Calculated properties

Calculations on YSi2TaO8 [I-4m2] with r2SCAN meta-GGA (remark: without LO-TO splitting) yield a highest-frequency Γ mode without LO–TO splitting of 1070 cm^-1.
With GGA-PBEsol, we obtain for Ir5Si [Cmmm] (remark: without LO-TO splitting) a highest-frequency Γ mode without LO–TO splitting of 252 cm^-1.
With HISS, we obtain for NbIrCuAl [F-43m] (remark: without LO-TO splitting) a highest-frequency Γ mode without LO–TO splitting of 295 cm^-1.
In the lab, unstrained TiO2 (rutile, P42/mnm) shows a highest zone-centre phonon of 826.6 cm⁻¹ (B2g mode, Raman scattering). Calculations on brookite (titanium(IV) oxide) (applied [100]–[001] shear of +2.25%) with HSE06 hybrid DFT (remark: without LO-TO splitting) yield a highest-frequency Γ mode without LO–TO splitting of 882 cm^-1.
With SevenNet-l3i5 (machine-learned potential), we obtain for MgSc3O [Pm-3m] (remark: without LO-TO splitting) a highest-frequency Γ mode without LO–TO splitting of 303 cm^-1.
Calculations on Co2Al3 [I4/mmm] with r2SCAN meta-GGA (remark: without LO-TO splitting) yield a highest-frequency Γ mode without LO–TO splitting of 424 cm^-1.
With GGA-PBEsol, we obtain for Rh2Ga2Ge [P-3m1] (lattice fixed to that of Co2Ga2Ge) (remark: without LO-TO splitting) a highest-frequency Γ mode without LO–TO splitting of 329 cm^-1.
With GGA-PBEsol, we obtain for TaMo6 [R-3m] (remark: without LO-TO splitting) a highest-frequency Γ mode without LO–TO splitting of 235 cm^-1.
Calculations on CuIn4P4Se [R3m] with MACE-MPA-0 (machine-learned potential) (remark: without LO-TO splitting) yield a highest-frequency Γ mode without LO–TO splitting of 327 cm^-1.
With r2SCAN meta-GGA, we obtain for WMoSi2C4 [P3m1] (remark: without LO-TO splitting) a highest-frequency Γ mode without LO–TO splitting of 821 cm^-1.
Calculations on rhombohedral lanthanum aluminium oxide ([1-100] axis strained uniaxially by +2.4%) with GGA-PBEsol (remark: without LO-TO splitting) yield a highest-frequency Γ mode without LO–TO splitting of 736 cm^-1.
Calculations on ScIr3 [Pm-3m] (lattice fixed to that of TiIr3) with HSEsol (remark: without LO-TO splitting) yield a highest-frequency Γ mode without LO–TO splitting of 299 cm^-1.